Simulation summary

## amorphous InGaZnO4, In atom (with a share of the trapped electrons; neighbours O at 2.08, 2.18, 2.21 and 2.27 Å; nearest metal Zn at 3.02 Å; 1.75 Å from the defect) at an O vacancy (charge 0; the missing O was bonded to 3 In; nearest metals In at 1.7 Å, In at 1.8 Å, In at 2.1 Å, Zn at 3.1 Å and In at 3.2 Å)
r2SCAN meta-GGA results
remark: a learned potential made the glass
sphere-projected s population difference for the same atom (defective minus defect-free): 0.10